- reaction Ru(dmpd)2* → Ru(CH3C(CH2)CHC(CH2)CH2)(dmpd)* + H* on Ru(10-15), dmpd: 2,4-dimethylpentadienyl: optB88-vdW//rev-vdW-DF2 (remark: the same calculation in rev-vdW-DF2 missed its lab check) forward barrier Ea,fwd, referenced to the adsorbed reactant 0.71 eV, ETS relative to the gas-phase reactant -3.72 eV
- perovskite-structured SrTiO₃, (110) film clamped to the lattice of CaRuO3, space group Imm2: r2SCAN+rVV10 (remark: not checked against measurements) energy cost of straining the stress-free cell 55.8 meV per formula unit, ½(σ11 + σ22) in the film plane (positive when tensile) -7.9 GPa, biaxial strain (positive = tensile) -2.08 %
- the gas-phase ion-pair formation e⁻ + TeH(tBu) → TeH⁻ + tBu⁺ + e⁻: B2GP-PLYP-D3(BJ)//ωB97X-D3(BJ) (remark: not checked against measurements) reaction threshold energy from thermochemistry at 0 K 6.76 eV
- the Σ9 (111)/(-1-15)[1-10] asymmetric tilt grain boundary in CsCl-type NiAl: RPBE (remark: not checked against measurements) grain boundary energy 0.887 J m-2
- V_N near the Al₂O₃/GaN(0001) interface, 1.5 Å into the GaN from interface 1, the Ga face, (0001), of GaN against Al2O3, at a site bonded to 4 Ga, Fermi level at the VBM of GaN, against N2 molecules: DFT-r2SCAN (remark: one site in one model; not converged with the cell's size; not checked against measurements) formation energy of the defect with charge q = -2 9.66 eV, formation energy of the defect with charge q = -3 13.17 eV
- bare Mo(110) slab, surface Mo atom (bonded to 10 Mo, and to 2 C of the adsorbate; 0.1 Å above the adsorbate-free surface's top heavy atom) beside reacted PhSH (split into C6H5S (on Mo) and H (on Mo)), surface coverage 0.89 nm⁻²: r2SCAN ΔSCF on r2SCAN+rVV10 geometries (remark: its lab check passed, but had no case like this; other products may be lower) Mo 3d5/2 core-level binding energy (CLBE, Fermi-level reference, aligned to one measured peak) 227.82 eV, Mo 3d5/2 relative binding energy (substrate line set to zero) -0.08 eV, ΔBE_initial(Mo 3d5/2) vs. substrate peak 0.02 eV, Mo 3d5/2 core-level shift from the substrate line (final-state part only) -0.10 eV
- the reaction CH4* → CH3* + H* on Al-terminated θ-CuAl2(001): r2SCAN+rVV10//rev-vdW-DF2 (remark: the same calculation in rev-vdW-DF2 missed its lab check) forward barrier Ea,fwd, referenced to the adsorbed reactant 1.39 eV, ETS relative to the gas-phase reactant 1.27 eV
- Cl in place of one Ti atom 4.2 Å below the TiN(100) surface: rev-vdW-DF2 (remark: run without spin, though it may be magnetic) Cl z-coordinate relative to the top atoms of the clean slab (positive towards vacuum) -3.60 Å, off-site relaxation distance of chlorine 0.65 Å, r(Cl–nearest N) 2.19 Å, r(Cl–nearest Ti) 2.41 Å, q_Bader(Cl) -0.45 e, maximum host-atom displacement Δr_max 0.73 Å
- the reaction cyclo[CH(O)CHCHCHCH]* → CHCHCHCHCHO* on Rh(111): r2SCAN+rVV10//rev-vdW-DF2 (remark: the same calculation in rev-vdW-DF2 missed its lab check; the slab's lower magnetic state isn't used) forward barrier Ea,fwd, referenced to the adsorbed reactant 0.69 eV
- gas-phase reaction Hf(N(CH3)2)3Cp + Si(OH)(NH2)3 → Hf(OSi(NH2)3)(N(CH3)2)3 + CpH, second reactant: a molecular model of a silanol on nitride; surface modeled: silicon nitride: transition-state theory with Eckart tunneling on r2SCAN-D4//ωB97X-D3(BJ) (remark: not checked against measurements; another of the model's groups binds in the highest saddle, which may lie too low) log10 k at 100 °C (high-pressure limit, k in cm³ molecule⁻¹ s⁻¹) -18.2, log10 k at 200 °C (high-pressure limit, k in cm³ molecule⁻¹ s⁻¹) -18.0, log10 k at 300 °C (high-pressure limit, k in cm³ molecule⁻¹ s⁻¹) -17.9, log10 k at 400 °C (high-pressure limit, k in cm³ molecule⁻¹ s⁻¹) -17.8
- an isolated pair of neutral F and Bi atoms, lowest electronic state found, head-on collision, by centre-of-mass energy: scalar-relativistic LDA (remark: not checked against measurements; lacks spin-orbit coupling, which matters here) distance of closest approach r0 at E = 1 eV 1.521 Å, distance of closest approach r0 at E = 3 eV 1.475 Å, distance of closest approach r0 at E = 10 eV 1.367 Å, distance of closest approach r0 at E = 30 eV 1.206 Å, distance of closest approach r0 at E = 100 eV 0.979 Å
- the gas-phase dissociative electron attachment e⁻ + iPrNH2 → iPr + NH2⁻, parent molecule: isopropylamine: PBE0-D3(BJ)//ωB97X-D3(BJ) (remark: not checked against measurements) reaction threshold energy from thermochemistry at 0 K 2.91 eV
- intermediate of the gas-phase ligand exchange Mo(CH2CHCH2)Cp(CO)2 + AlCl3 → Mo(CH2CHCH2)Cl(CO)2 + AlCpCl2, in the singlet state, with the new bonds and those yet to be cleaved: ωB97X-D3(BJ) r(Mo–C) of the scissile bond 2.63 Å, Mo–C Mayer BO (bond cleaved in the reaction) 0.56, r(Al–Cl) of the scissile bond 2.18 Å, Al–Cl Mayer BO (bond cleaved in the reaction) 0.84, Mo-Cl bond distance (bond that forms during the reaction) 2.58 Å, Mayer bond order of the Mo–Cl bond formed in the reaction 0.46
- Al (space group #225), N_i-O_i defect pair, supercell, N_sites = 108: DFT-r2SCAN (remark: not checked against measurements; the interaction reaches far, so further shells and periodic images may matter) Eb of the most stable configuration found (Eb > 0 for attraction) 0.374 eV
- Ge, C_{Ge}, experimental lattice constant, charge state 0, Td symmetry: RPBE average distance between the defect C and its 4 neighbouring Ge atoms in a supercell of 64 lattice sites sampled at a single k-point 2.104 Å
- gas-phase reaction TaCl4(OiPr) → TaCl4(OH) + propene: CCSD(T)//PBE0-D3(BJ) (remark: not checked against measurements) ΔrH(298 K) 93.2 kJ/mol
- F_i in a-In-Ga-O (In:Ga = 3:1), charge -1, as a fluoride ion, with F bonded to Ga at 2.05 Å, Ga at 2.07 Å, In at 2.19 Å: DFT-r2SCAN (remark: a learned potential made the glass) largest harmonic vibrational wavenumber with only the defect atoms free to move 418 cm^-1, atoms-in-molecules (AIM) charge on that fluorine atom -0.80 e
- gas-phase reaction Cr(thd)3 → Cr(thd)2 + thd, thd: 2,2,6,6-tetramethyl-3,5-heptanedionato: a collision-limit estimate on r2SCAN-D4//PBE0-D3(BJ) (remark: not checked against measurements) log10 k∞ (s⁻¹), upper bound, 200 °C -18.8, log10 k∞ (s⁻¹), upper bound, 300 °C -11.6, log10 k∞ (s⁻¹), upper bound, 400 °C -6.5
- InGaZnO₄ (amorphous, quench rate = 270 K/ps), O atom (bonded to 1 In, 2 Ga and 1 Zn; 2.78 Å from the defect) at interstitial H (charge +1; as a hydroxyl; nearest metals Ga at 2.4 Å, Ga at 2.6 Å, In at 2.7 Å, In at 2.8 Å and Ga at 2.9 Å): DFT-r2SCAN (remark: such values missed their lab check; a learned potential made the glass) electric quadrupole coupling constant C_Q of the O-17 nucleus 2.63 MHz, EFG asymmetry parameter η 0.50
- La/Al co-doped SrTiO₃ perovskite (1 La replacing Sr and 1 Al replacing Ti per 4 f.u.), lowest arrangement found, (001) film clamped to the lattice of SrMoO3, space group P1, pseudocubic axes a ≤ b, single domain at 0 K and fixed strain: DFT (LDA) (remark: the same calculation in r2SCAN+rVV10 missed its lab check; for one orientation of the dopants; the cell is polar, so this may be a frozen ferroelectric's response; omits the quantum motion that keeps real SrTiO3 non-polar) min. principal dielectric constant (static) 46.1, second-largest eigenvalue of the total (electronic + ionic) dielectric tensor 121, maximum static dielectric eigenvalue ε_max 178
- Ni substituting for Al at the coincidence interface of NiAl(110) with bcc Ta(110), 1 antisite per 0.70 nm², 2:3 surface-cell coincidence, twist 0°, Ta strain 0.1% and 0.1%: DFT-r2SCAN (remark: this method missed its lab check; an idealized interface, with no sites tried inside the Ta; the conductor would break within itself first) Rice–Wang ΔW_sep per antisite atom (NiAl fracture surface, < 0 embrittling) 0.35 eV, antisite-induced change in the work of separation per area, NiAl fracture surface 0.08 J m-2
- niobium–iridium interface formed by joining the bcc Nb(110) and fcc Ir(111) surfaces, stacking from bottom to top, 5:6 coincidence cell, strain ≤ 0.6%, close-packed rows rotated by 19° from one crystal to the next: DFT-r2SCAN (remark: an idealized interface) interfacial separation between the underlying Nb and the overlying Ir 2.31 Å, minimum Nb-Ir distance between the bottom Nb layer and the top Ir layer 2.51 Å
- wurtzite Ga0.75Sc0.25N with Gd on 12.5% of the cation sites, stress-free, one quasi-random Ga30Sc12Gd6N48 cell: r2SCAN+rVV10 mean Born effective charge of gallium at right angles to the c axis 2.73 e, average Born effective charge of Ga, ∥ c 2.82 e, mean Born effective charge of gadolinium at right angles to the c axis 3.15 e, average Born effective charge of Gd, ∥ c 3.55 e, mean Born effective charge of scandium at right angles to the c axis 3.06 e, average Born effective charge of Sc, ∥ c 3.38 e
- fivefold site of ScF₃(100), ligand transfer F* + AlCl(CH3)2 → CH3* + AlFCl(CH3), which hands CH3 to a top Sc atom (originally bonded to 5 F), cell area 1.62 nm²: HSE06-D3(BJ)//r2SCAN+rVV10 (remark: r2SCAN+rVV10 missed its lab check on barriers; a higher saddle may lie on the way; a lower path may exist; the barrier may be largely the molecule's release from another site; the product has a lower form) overall barrier including desorption (largest rise from any state to a later one) 3.53 eV
- 4H-SiC, B_{C}–Cl_{C} pair, 4H polytype, charge +2, Cs symmetry, local vibrational mode: the only one, mainly a stretch of Si-B: RPBE at r2SCAN's lattice (remark: may lie within the host's longitudinal optical band) mode frequency (harmonic) 981 cm^-1
- β-Si3N4(0001) with 6.0 NH2 and 6.0 NH per nm², band of the rock of CH3 bonded to N (mixed with the rock of CH3 bonded to C; the lower in wavenumber of 2 such; 5 modes per cell) at the reacting site after the step N-H* + Hf(NEtMe)4 → N-Hf(NEtMe)3* + HNEtMe, 1.5 nm² cell: r2SCAN+rVV10 (remark: not checked against measurements; the product may have lower forms) per-cell infrared absorption intensity for light polarized normal to the surface 1.9 km/mol
- TS2 of Si-N scission by HF(aq) (silicon nitride modeled as the cluster Si(NH₂)₃-NHSiF₃), 3 further explicit waters, etchant at 1 mol/L, associative path; at this point: 2 H transfers: ωB97M-V/SMD//B3LYP-D4 Wiberg bond index of the Si–N bond to the leaving group 0.72, net atomic charge of the silicon centre from intrinsic atomic orbitals 1.80 e, IAO charge q(N) of the leaving atom -1.22 e
- ZnO, Ag_{Zn}–S_{O} pair, charge +3, atom: S with 2 O at 1.62 Å, 1 Ag at 2.32 Å and 1 Zn at 2.71 Å, part of the defect: PBEsol ΔSCF on r2SCAN geometries (remark: such values missed their lab check, which had only other elements) ΔEB(S 2p) relative to S_O (q = 0) 4.95 eV
- model native oxide of Mo: a-MoO₃, 4.1 OH nm⁻², reaction Ru(tmm)(CO)3 → Ru(tmm)(CO)2* + CO (Ru(tmm)(CO)3 = tricarbonyl(trimethylenemethane)ruthenium), supercell area of 1.46 nm²: r2SCAN+rVV10 (remark: not checked against measurements; may be too low, as electrons probably enter the slab's coarsely sampled conduction band; one patch of a glass that a learned potential made) reaction energy to the adsorbed products, relative to the separated reactants 0.77 eV, reaction energy between isolated reactants and isolated products 0.96 eV, overall reaction energy, separated reactants to separated products (annealed surface) 0.84 eV, ΔE_des (gaseous product) 0.19 eV
- gaseous Mo(CO)(PMe3), name: carbonyl(trimethylphosphine)molybdenum: binary-encounter-Bethe (BEB) theory on Hartree-Fock orbitals with an ωB97M-V threshold (remark: not checked against measurements; Hartree-Fock's electronic state may differ from DFT's) total ionization cross section at an incident electron energy of 50 eV 21.1 Å², total ionization cross section at an incident electron energy of 70 eV 22.1 Å², total ionization cross section at an incident electron energy of 100 eV 21.3 Å², total ionization cross section at an incident electron energy of 200 eV 16.8 Å², total ionization cross section at an incident electron energy of 500 eV 9.78 Å², total ionization cross section at an incident electron energy of 1000 eV 5.92 Å²
- SiO₂(101) (α-cristobalite, single SiOH: 4.9 nm⁻²), C atom (in C9H23Al2O2; bonded to 3 H and Al; one of 3 alike) of the adsorbed product of the step O-SiMe3* + [AlMe2(OiPr)]2 → O-Al2Me3(OiPr)2* + SiMe4 (earlier: SiMe3(NMe2) binds at O-H and loses NMe2 as HNMe2), surface coverage 0.61 nm⁻²: HSE06 ΔSCF on r2SCAN+rVV10 geometries (remark: not checked against measurements; the product may have lower forms) core-level C 1s binding-energy shift (relative to C bonded to 3 H and Al in gaseous [AlMe2(OiPr)]2) 0.03 eV
- Ga₂O₃ in the amorphous phase, O atom (bonded to 3 Ga; to 2 Ga without the defect; 2.41 Å from the defect) at interstitial H (charge -1; as H on metal; nearest metals Ga at 1.6 Å, Ga at 2.0 Å, Ga at 2.7 Å, Ga at 2.8 Å and Ga at 3.2 Å): DFT-r2SCAN (remark: such values missed their lab check; a learned potential made the glass; usually not the lowest form at this charge) electric quadrupole coupling constant C_Q of the O-17 nucleus -3.99 MHz, EFG asymmetry parameter η 0.76